Computed values

## Na4MnOF4 [R3m]
r2SCAN meta-GGA results
net moment: 0.00 μB per atom

## Cs2RbMnCl5 [I4/mcm]
DFT (PBE) results
net moment: 0.00 μB per atom

## Na2PdC2 [P-3m1]
r2SCAN+rVV10 results
net moment: 0.00 μB per atom

## Li2CrAs2 [I-42d]
DFT (PBE) results
net moment: 0.40 μB per atom

## Rb2CoPtF6 [P4/mmm]
r2SCAN+U results
net moment: 0.00 μB per atom

## Cd2Mn3CrO8 [R-3]
r2SCAN meta-GGA results
remark: the magnetic order is undecided
net moment: 0.50 μB per atom

## MnSe [P6422]
r2SCAN meta-GGA results
net moment: 0.00 μB per atom

## Na3B5O9 [P1]
r2SCAN meta-GGA results
net moment: 0.00 μB per atom

## AlAsO3 (aluminium arsenite) [P6322]
r2SCAN+rVV10 results
net moment: 0.00 μB per atom

## GeCl4 (germanium(IV) chloride) [P21/c]
r2SCAN+rVV10 results
net moment: 0.00 μB per atom

## Na4Ti11O24 [P21/m]
r2SCAN+rVV10 results
net moment: 0.00 μB per atom

## RbSrBi [P63/mmc]
r2SCAN meta-GGA results
net moment: 0.00 μB per atom